DFT results

| Compound | Symmetry | System | Theory | Remark | out-of-plane strain ε$_{⊥}$ for the (11$\bar{2}$0) orientation [%] |
|---|---|---|---|---|---|
| Rb$_{3}$ErV$_{2}$O$_{8}$ | P$\bar{3}$m1 | biaxially strained by -1.2% in the (11$\bar{2}$0) plane | DFT-PBEsol | not the ground state | 0.765 |
| 4H-ZnS | - | biaxially strained by -0.5% in the (11$\bar{2}$0) plane | DFT-HSE06 | doubtful: the reference from which the result counts may be unsound | 0.687 |
| Co$_{3}$N | P6$_{3}$22 | biaxially strained by -1.5% in the (11$\bar{2}$0) plane | DFT-PBEsol | - | 1.552 |
| Ga$_{4}$AlBAs$_{6}$ | P3m1 | biaxially strained by -1% in the (11$\bar{2}$0) plane | DFT-HSE06 | - | 0.554 |
| Sn$_{5}$Pb$_{4}$Si$_{3}$ | P3m1 | biaxially strained by +1.5% in the (11$\bar{2}$0) plane | DFT-r2SCAN | - | -0.973 |
| Sn$_{8}$Ge$_{7}$Si | P3m1 | biaxially strained by +1% in the (11$\bar{2}$0) plane | DFT-r2SCAN | - | -0.624 |
| Sc$_{4}$SeTe$_{2}$ | R$\bar{3}$m | biaxially strained by -0.5% in the (11$\bar{2}$0) plane | DFT-PBEsol | - | 0.392 |
| Cs$_{2}$YScSe$_{4}$ | P$\bar{3}$m1 | biaxially strained by +2.4% in the (11$\bar{2}$0) plane | DFT-HSE06 | - | -1.388 |
| 2H-SrNiO$_{3}$ | - | biaxially strained by +2.4% in the (11$\bar{2}$0) plane | DFT-HSE06 | - | -1.160 |